{"compound": "monoclinic VPt7Si5Ge3", "space_group": "Pm", "method": "PBE", "electronic density of states near the Fermi level (within about 0.4 eV) [states/eV per atom]": 0.416}
{"compound": "molysite (iron(III) chloride)", "method": "HSEsol", "calculated band gap [eV]": 2.96}
{"compound": "tetragonal KVO2", "space_group": "P4/mmm", "method": "SCAN", "net magnetic moment μ [μ_B/atom]": 0.50}
{"compound": "chalcopyrite LiInSe2", "space_group": "I-42d", "method": "PBEsol", "harmonic mean of the directional hole effective masses [m_e]": 0.421}
{"compound": "rhombohedral La2ScAlO6", "space_group": "R-3", "system": "(0001) plane strained biaxially by +1.6%", "method": "PBEsol", "a [Å]": 5.645, "c lattice constant [Å]": 13.22, "mass per unit volume [g/cm^3]": 6.086, "mean nearest-neighbour distance [Å]": 2.043, "minimum distance from O to its nearest neighbors [Å]": 1.929, "longest O bond length in the first coordination shell [Å]": 2.089}
{"compound": "rhombohedral ordered PbSe0.5Te0.5", "space_group": "R3m", "method": "PBEsol", "atomic volume [Å³/atom]": 39.8}
{"compound": "orthorhombic InYB2N4", "space_group": "Pmm2", "method": "AM05", "remark": "doubtful: it includes the strain energy of another functional's geometry", "enthalpy of formation [eV per atom]": -0.45}
{"compound": "GeSi3", "space_group": "Pmn21", "system": "+3% biaxial strain in the (010) plane, other dimensions held", "method": "PBEsol+SOC", "calculated E_g^dir [eV]": 0.390}
{"compound": "monoclinic ordered Si0.5Ge0.5", "space_group": "Cc", "system": "(010) plane strained biaxially by -1%", "method": "GFN1-xTB (tight binding)", "calculated band gap [eV]": 0.17, "lab value": "Si0.5Ge0.5 (alloy, amorphous): optical gap 1.45 eV (film, hydrogenated a-Si,Ge:H, about 50 at.% Ge, glow discharge, Tauc plot)"}
{"compound": "MnZrO3", "space_group": "R3c", "method": "r2SCAN", "maximum site-projected spin moment [μ_B]": 4.138}
{"compound": "cubic cupric sulfide", "space_group": "Fm-3m", "method": "SCAN", "electronic density of states near the Fermi level (within about 0.2 eV) [states/eV per atom]": 0.491, "average v_F [10⁵ m/s]": 7.980}
{"compound": "cubic Sc3LaB", "space_group": "Pm-3m", "method": "rSCAN", "electronic density of states near the Fermi level (within about 0.2 eV) [states/eV per atom]": 1.404}